According to r2SCAN+rVV10, bare buckled-dimer Si(100), p(2×2) cell, following iodine adsorption to 10.2 × 10¹⁴ cm⁻² (1.18 nm² cell) (remark: a rebuilt layer, which a real surface needn't reach; from a provisional projection) has a mean ICOHP for I-Si pairs where the added I binds to 1 Si of -5.26 eV and a mean ICOBI per I–Si bond, added I with 1 Si neighbors of 0.92.